Computed values

With rev-vdW-DF2, we obtain for CH3CH2C* → CH3CHC* + H* on Al/Cu-terminated θ-CuAl2(101) (remark: not checked against measurements) a ΔE_rxn (species adsorbed separately) of 0.01 eV.
With RPBE//rev-vdW-DF2, we obtain for the reaction ZrF2* + H* → ZrF* + HF* on Al-terminated D023-ZrAl3(110) (remark: this method puts whole depositions too far uphill) a ΔE_rxn (species adsorbed separately) of 1.84 eV.
Calculations on the reaction HiPr-amd* → iPr-amd* + H* on Al-terminated NiAl(100) (HiPr-amd: N,N'-diisopropylacetamidine, iPr-amd: N,N'-diisopropylacetamidinate) with RPBE//rev-vdW-DF2 (remark: not checked against measurements) yield a ΔE_rxn (species adsorbed separately) of -0.81 eV.
Calculations on CF3C(O)CCO* → CC(CF3)O* + CO* on Rh(100) with rev-vdW-DF2 (remark: not checked against measurements) yield a ΔE_rxn (species adsorbed separately) of -0.71 eV.